{"compound": "monoclinic zirconium dioxide", "space_group": "P2_1/c", "system": "nearest-neighbor C_O–C_O pair, charge -1, spin 1/2, on the O site with 4 Zr at a mean 2.21 Å and the O site with 3 Zr at a mean 2.09 Å, about C1 symmetry, nucleus: Zr with 6 O at 2.11 to 2.21 Å and 1 C at 2.41 Å, 2.95 Å from the atom with the most spin", "method": "r2SCAN on HSE06 geometries", "remark": "hardly checked against measurements for such a metal; this charge is never the stable one; much of the isotropic part may be the PAW potential's error; the isotropic part is numerically unsure by about 3 MHz; the orbital term is left out, and may be large; the isotropic part lacks core polarization; in a test radical the isotropic part was over 25% off the all-electron value", "isotropic ⁹¹Zr hyperfine coupling a [MHz]": -32.9}